First-principles data

## a-Al<sub>2</sub>O<sub>3</sub>/O-Ru(EtCp)* with 7.2 OH nm⁻², formed via O-H* + Ru(EtCp)(NC4H4) → O-Ru(EtCp)* + pyrrole, reaction Ru(EtCp)* + H2 → RuH(EtCp)* + H* (with that H on an atom that held the fragment), 1.11 nm² cell
r²SCAN+rVV10 results
remark: not checked against measurements; one patch of a glass that a learned potential made; the precursor's own reaction is doubtful; the reference surface relaxed to a lower form; the slab has a lower form
activation barrier (from the adsorbed state): 1.08 eV
transition-state energy (relative to the separated reactants): 0.78 eV
reaction energy (from the separated reactants to the adsorbed products): 0.70 eV

## a-SiO<sub>2</sub> slab with 4.1 surface OH per nm², TiBr4 adsorbed on a full inhibitor layer of (dimethylamino)trimethylsilane (bound by SiMe3(NMe2) + H* → SiC3H9* + C2H7N; 2.8 per nm²), 1.45 nm² cell
optB88-vdW//r²SCAN+rVV10 results
remark: not checked against measurements; one patch of a glass that a learned potential made; the slab has a lower form
molecular adsorption energy (negative if bound): -0.66 eV